DFT results

1. Sc2HfZn6 (P6/mmm), (10-10) surface, 12.9 Å film: r²SCAN+SOC surface energy 1.66 J/m2
2. Ta6NbVC4 (P3m1, trigonal), neutral antisite vanadium on the niobium sublattice, 48 atoms per supercell: r²SCAN+D3(BJ)-ATM calculated gap between filled and empty levels 0.000 eV
3. Mg2Y3CrS8 (R-3m): WC calculated widest gap near the Fermi level 0.851 eV, calculated gap between filled and empty levels 0.851 eV
4. K2SrSnCl6 (R3, rhombohedral), neutral antisite strontium on the potassium sublattice (site 1 of 2), 30-atom cell, chemical potentials of the pure elements: DFT (PBEsol) formation energy -0.19 eV
5. Ti2Rh (Cmcm, orthorhombic): r²SCAN+D3(BJ)-ATM density of states within about 0.2 eV of the Fermi level 0.832 states/eV per atom
6. (11-20) GaAl3N2P2 surface (P3m1, trigonal), 8.7 Å thick film: HSE06 hybrid DFT calculated band gap 1.88 eV
7. LaZnPO (P4/nmm), (100) surface, 6.0 Å film: BEEF-vdW (remark: doubtful: it includes the strain energy of another functional's geometry) surface energy 0.97 J/m2
8. Fe2Co3Ge (P-3m1, trigonal), chromium incorporated on the iron sublattice (site 2 of 3), site fraction 1/12: r2SCAN meta-GGA substitution energy 0.30 eV